[PBE] tetragonal Sc2YN3 (I4/mmm), (110)-oriented surface, 4.6 Å film: calculated energy band gap = 0.33 eV
[PBE+D3(BJ)] trigonal ordered PtS0.75Se1.25 (P3m1), V_{Pt} (q = 0) (site 2 of 4), 36-atom cell, from the pure elements: defect formation enthalpy ΔH_f = 3.08 eV